According to PBE, the (110) face of white tin (elemental tin) (12.4 Å slab) has a density of states within about 0.2 eV of the Fermi level of 0.568 states/eV per atom.
At the rSCAN level, the (100) surface of Hf4AgIn [C2/m] (11.6 Å film) shows a density of states within about 0.2 eV of the Fermi level of 1.172 states/eV per atom.
According to PBEsol, the (010) surface of Ta2WCN2 [Amm2] (7.3 Å film) has a density of states within about 0.2 eV of the Fermi level of 0.493 states/eV per atom.
At the PBEsol level, the (010) face of FeMnB2 [Pmc21] (4.0 Å slab) shows a density of states within about 0.2 eV of the Fermi level of 0.768 states/eV per atom, a spin polarisation near the Fermi level of 14.89 % and a largest spin moment on one atom of 2.081 μB.
According to PBE, the (001) face of AgLi [I41/amd] (4.5 Å slab) (remark: doubtful) has a density of states within about 0.2 eV of the Fermi level of 0.365 states/eV per atom.
According to AM05, RuNi [P4/mmm] has a density of states within about 0.2 eV of the Fermi level of 1.349 states/eV per atom and a mean Fermi velocity of 3.808 10⁵ m/s.
According to PBEsol, the (110) surface of TiTaGe2Si2 [F222] (8.4 Å film) has a density of states within about 0.2 eV of the Fermi level of 0.618 states/eV per atom.
At the PBE+D3(BJ) level, a sheet of Pt3SSe2Te3 [P3m1] (1 layer) (remark: doubtful) shows a density of states within about 0.2 eV of the Fermi level of 0.259 states/eV per atom.